First-principles data

| formula | symmetry | case | functional | remark | log10 of the vacancies per host atom needed to trap half of the F (100 °C) | log10 of the vacancies per host atom needed to trap half of the F (400 °C) | log10 of the vacancies per host atom needed to trap half of the F (800 °C) |
|---|---|---|---|---|---|---|---|
| VSi2 | P6222 | F trapped at a vacancy of Si | r2SCAN meta-GGA | not checked against measurements | -42.6 | -23.9 | -15.2 |